Computed values

1. Ta3Sn (Pm-3n), Cr substituting for Sn, 1 in 8: GAM (remark: doubtful: it includes the strain energy of another functional's geometry) ΔE_sub 1.10 eV
2. L12 AuCu3 (#221), Ca-for-Au substitution (CaAu), 1 in every 8 substituted: r²SCAN ΔE_sub 1.08 eV
3. In7PAs6 (P1), Si substituting for As (site 2 of 6), 1 in 12: r²SCAN ΔE_sub 1.77 eV
4. antiperovskite Sc3InN, Be-for-In substitution (BeIn), 1 in every 8 substituted: SG4 ΔE_sub 1.73 eV
5. stibnite Sb2S3 (Pnma), Mn substituting for Sb (5-fold site), 1 in 16: PET-OMat-S+D3(BJ) (machine-learned potential) ΔE_sub -0.19 eV
6. Sr5Tl3 (#69), Cd-for-Tl substitution (CdTl) (10-fold site), 1 in every 12 substituted: MACE-MPA-0 (machine-learned potential) (remark: doubtful: it relaxed to a cell whose proportions differ from the given one's by over 8%) ΔE_sub 0.36 eV
7. TiW7 (P-4m2), Nb substituting for Ti, 1 in 4: r²SCAN+SOC (remark: doubtful: it includes the strain energy of another functional's geometry) ΔE_sub 0.12 eV
8. ScPdGa4 (#11), Ge-for-Ga substitution (GeGa) (5-fold site), 1 in every 16 substituted: GGA-PBEsol ΔE_sub 0.39 eV
9. rock-salt SrO, W-for-Sr substitution (WSr), 1 in every 16 substituted: rev-vdW-DF2 (remark: doubtful: it includes the strain energy of another functional's geometry) ΔE_sub 7.05 eV
10. Mg2RhAu (#225), Cu-for-Rh substitution (CuRh), 1 in every 8 substituted: r²SCAN ΔE_sub 0.87 eV
11. Ta4CN3 (#187), O-for-N substitution (ON) (site 1 of 2), 1 in every 12 substituted: MS-B86bl ΔE_sub -1.43 eV
12. RuAl2 (#139), Co-for-Al substitution (CoAl), 1 in every 32 substituted: MACE-MPA-0 (machine-learned potential) ΔE_sub 1.38 eV
13. Hf3Zr3CN3 (Cm), Ta substituting for Hf (next to 3 N), 1 in 9: MS-B86bl (remark: doubtful: it includes the strain energy of another functional's geometry) ΔE_sub 0.72 eV
14. LiNbO3-type ZnTiO3 (R3c), Ir substituting for Ti, 1 in 8: GGA-PBEsol ΔE_sub 7.84 eV
15. BaCaAu2 (P4/mmm), Zr substituting for Ca, 1 in 8: GGA-PBEsol ΔE_sub 0.77 eV
16. ZrSi2 (C2/c), Co substituting for Si (next to 2 Si and 6 Zr), 1 in 20: r²SCAN ΔE_sub 1.01 eV
17. AgIn3 (#221), Mg-for-In substitution (MgIn) (10-fold site), 1 in every 18 substituted: GGA-PBEsol ΔE_sub -0.24 eV
18. ordered W0.25Mo0.75Se1.5Te0.5 (#187), Sb-for-Te substitution (SbTe), 1 in every 6 substituted: r²SCAN+D3(BJ) ΔE_sub 1.11 eV
19. Nb4InC2P (P-6m2), As substituting for P, 1 in 4: SevenNet-0 (machine-learned potential) ΔE_sub 0.78 eV
20. Ag2CuSiS4 (#82), Sb-for-Cu substitution (SbCu), 1 in every 4 substituted: MS-PBEl (remark: doubtful: it includes the strain energy of another functional's geometry) ΔE_sub 0.45 eV
21. Heusler Co2MnGa (#225), Cr-for-Co substitution (CrCo), 1 in every 16 substituted: r²SCAN (remark: doubtful) ΔE_sub 0.04 eV
22. MgCd3Hg3S7 (#1), Al-for-Cd substitution (AlCd) (site 1 of 3), 1 in every 6 substituted: r²SCAN+rVV10 ΔE_sub -0.51 eV
23. AgIn5S4Se4 (#111), As-for-Se substitution (AsSe), 1 in every 8 substituted: r²SCAN+D3(BJ)-ATM (remark: doubtful: it includes the strain energy of another functional's geometry) ΔE_sub 1.53 eV
24. In2BiSe4 (Imma), Pb substituting for In (6-fold site), 1 in 8: HSE ΔE_sub -0.33 eV